First-principles data

Calculations on Pb4ZnSeTe4 (R3m) with DFT (r2SCAN) (remark: doubtful: this method may have relaxed the cell to another structure than the given one) yield a calculated band gap Eg of 0.79 eV.
Calculations on Nb6Cr5Ni (Immm) (-3.6% [001] uniaxial strain, lateral dimensions fixed) with r2SCAN+SOC yield a calculated band gap Eg of 0.00 eV.
Calculations on YSc4InN6 (P2/m) (in the YSc4GaN6 lattice) with DFT (r2SCAN) yield a calculated band gap Eg of 0.88 eV.
With mTASK, we obtain for Cu3CdSn2O6 (P4mm) (remark: doubtful: a missing or small moment may come from starting with too little spin, or none) a calculated band gap Eg of 0.00 eV.